First-principles data

formula  space group  system  functional  remark  maximum zone-center phonon frequency (no LO-TO splitting) [1/cm]
trigonal ordered W0.5Mo0.5S1.75Se0.25  P3m1, #156  +1.5% biaxial strain in the (0001) plane, other dimensions held  rVV10  without LO-TO splitting  433
tetragonal VNi2Si2 (vanadium nickel silicide)  I4/mmm, #139  -  HISS  without LO-TO splitting  582
LaBiRuAlO6  R3  at 6 GPa  SevenNet-0 (machine-learned potential)  without LO-TO splitting  703
rhombohedral ordered BeS0.2Te0.8  R3m, #160  -  DFT (r2SCAN)  without LO-TO splitting  586
pyroxene-type BiGaO3  -  +1.2% uniaxial strain along [001]  DFT (r2SCAN)  without LO-TO splitting  738
Si6GeC5  P31m  -  DFT-PBEsol  without LO-TO splitting  803
monoclinic ordered Al0.6Ga0.4Sb0.4As0.6  Cm, #8  +0.5% biaxial strain in the (001) plane  DFT-PBEsol  without LO-TO splitting  347
CaAuAg  Imm2  -  PET-OMAD-S (machine-learned potential)  without LO-TO splitting  205
Pb4SSe3  P4/mmm  -  DFT-PBEsol  without LO-TO splitting  173
Sr2Pt3Sn  R-3m  -  PET-OMat-S (machine-learned potential)  without LO-TO splitting  187
trigonal intermetallic Y3PdHg2  P-3m1, #164  -  hybrid DFT (HSE06)  without LO-TO splitting  154
orthorhombic intermetallic NbMo2  Cmcm, #63  -  HISS  without LO-TO splitting  280